Simulation summary

Task: estimate the r2SCAN result for a slab cut parallel to the (110) plane of SrFeN₂ (about 9 Å thick (on the ordered crystal's own axes)).
Answer: work function 1.9 eV

Task: estimate the MS0 result for a slab cut parallel to the (001) plane of Sr₃Rh₄Zn₂ (about 8 Å thick (on the ordered crystal's own axes), with Pd for the outermost Rh).
Answer: work function 2.8 eV

Task: estimate the PBEsol result for a neutral sulfur-on-antimony antisite defect (3-fold site) in a sheet of Sb₂AsS₂ (30-atom cell).
Answer: work function 3.6 eV

Q: What does HSE06 give for a (010)-oriented surface of B19′ TiPd (11.3 Å film)?
A: The work function is 4.0 eV.

Task: estimate the HSE06 result for a (110)-oriented surface of orthorhombic Cu₅P₂ (space group Ibam, no. 72) (10.2 Å film).
Answer: work function 5.1 eV

Task: estimate the r2SCAN+SOC result for a (001)-oriented surface of orthorhombic Hf₃TiIn (space group Cmcm, no. 63) (6.5 Å film).
Answer: work function 3.9 eV

Q: What does HSE03+SOC give for a (100)-oriented surface of orthorhombic NiBi (nickel bismuthide) (space group Cmcm, no. 63) (7.4 Å film)?
A: The work function is 4.2 eV.

Q: What does r2SCAN give for a slab cut parallel to the (100) plane of Ta₄Rh₅ (about 8 Å thick ({110} on the underlying cubic axes), with Cu for the outermost Rh)?
A: The work function is 4.3 eV.

Q: What does r2SCAN+rVV10 give for a (100)-oriented surface of tetragonal Ni₄Cu₃Zn (space group I4/mmm, no. 139) (9.9 Å film) (remark: doubtful: the cells may be in different spin or electronic states, so their differences needn't come from the stated change)?
A: The work function is 5.1 eV.

Task: estimate the r2SCAN+D3(BJ)-ATM result for the (11-20) surface of YAgAl (space group P-6m2) (11.4 Å film) (remark: doubtful: the cells may differ in a second way, such as a distortion that only some of them made, so their differences needn't come from the stated change).
Answer: work function 3.8 eV

Task: estimate the r2SCAN result for a (100)-oriented surface of tetragonal MnAu₂Ag (space group I-4m2, no. 119) (8.0 Å film).
Answer: work function 4.5 eV

Task: estimate the HISS result for a (11-20)-oriented surface of hexagonal Hf₂CSi (space group P6₃/mmc, no. 194) (8.1 Å film).
Answer: work function 3.4 eV

Task: estimate the r2SCAN result for a (010)-oriented surface of orthorhombic Zr₂Co₂Al (space group Immm, no. 71) (13.0 Å film).
Answer: work function 4.2 eV

Q: What does HSEsol give for a (100)-oriented surface of tetragonal CuHfP₂ (space group P4/nmm, no. 129) (10.6 Å film)?
A: The work function is 4.8 eV.

Task: estimate the r2SCAN result for the (001) surface of MnIr4 (space group I4/m) (7.6 Å film) (remark: not the ground state).
Answer: work function 5.2 eV

Q: What does HSE06 give for the (100) surface of ZrCoBC (space group P4/nmm) (8.4 Å film)?
A: The work function is 4.3 eV.

Q: What does LDA give for a (101)-oriented surface of tetragonal V₅Cr₄Ni (space group P4/mmm, no. 123) (5.7 Å film)?
A: The work function is 3.8 eV.

Task: estimate the r2SCAN+D3(BJ)+SOC result for the (100) surface of AuAg4In (space group Cmmm) (8.2 Å film).
Answer: work function 4.4 eV

Task: estimate the vdW-DF2 result for a (101)-oriented surface of tetragonal Co₃PdNi₂ (space group P4/mmm, no. 123) (9.8 Å film).
Answer: work function 4.6 eV

Task: estimate the HSE06 result for a slab cut parallel to the (100) plane of RhPdAs (about 8 Å thick (on the ordered crystal's own axes)).
Answer: work function 4.6 eV

Q: What does PBEsol give for a (001)-oriented surface of monoclinic Y₃Sc₂ (space group C2/c, no. 15) (8.3 Å film)?
A: The work function is 3.2 eV.

Q: What does PBEsol give for a bismuth-for-selenium substitution in a sheet of ordered GaSe₀.₅S₀.₅ (1 in 8) (remark: doubtful)?
A: The work function is 5.5 eV.

Q: What does r2SCAN give for a slab cut parallel to the (101) plane of TaCu₅ (about 10 Å thick ({301} on the underlying tetragonal axes), with Ag for the outermost Cu)?
A: The work function is 4.4 eV.

Task: estimate the r2SCAN result for a slab cut parallel to the (110) plane of IrNiCuAl (about 8 Å thick, with Ga for the outermost Al).
Answer: work function 4.9 eV

Q: What does PBEsol give for a (001)-oriented surface of perovskite CaCrO₃ (7.8 Å film) (remark: not the ground state)?
A: The work function is 4.8 eV.

Task: estimate the r2SCAN result for the (10-10) surface of V6Au (space group R-3) (16.1 Å film).
Answer: work function 4.3 eV

Q: What does HSE06 give for a (100)-oriented surface of monoclinic Y₂Cu₂O₅ (space group C2/m, no. 12) (11.5 Å film) (remark: doubtful)?
A: The work function is 4.9 eV.

Q: What does r2SCAN+SOC give for a (100)-oriented surface of orthorhombic HfPd₂Cu (space group Pmmn, no. 59) (6.8 Å film)?
A: The work function is 4.3 eV.

Task: estimate the r2SCAN+SOC result for the (11-20) surface of TaMo2CN2 (space group P-6m2) (8.7 Å film).
Answer: work function 4.5 eV

Task: estimate the HSE06 result for the (010) surface of In2PSb (space group P21/m) (11.0 Å film).
Answer: work function 4.3 eV

Q: What does r2SCAN give for a (100)-oriented surface of monoclinic Ni₄Au₂Sn₇ (space group C2/m, no. 12) (19.7 Å film)?
A: The work function is 4.5 eV.

Q: What does r2SCAN+D3(BJ) give for a (110)-oriented surface of tetragonal CaSc₄Ga₅ (space group P4/mmm, no. 123) (4.8 Å film)?
A: The work function is 3.5 eV.